Computed values

Crystal  Space group  Method  Remark  Highest phonon wavenumber at q = 0 (without LO–TO splitting) [cm-1]
LuMgTi4Co6  I4/mmm, No. 139  r2SCAN meta-GGA  doubtful; without LO-TO splitting  327